compound, space group, case, theory, electronic density of states near the Fermi level (within about 0.2 eV) [states/eV per atom], elastic strain energy [meV/atom], average of the two in-plane principal stresses (tension taken as positive) [GPa]
WRuO4, "Cmmm, orthorhombic", (001) plane strained biaxially by +2.4%, DFT-PBE, 0.454, 16.37, 10.52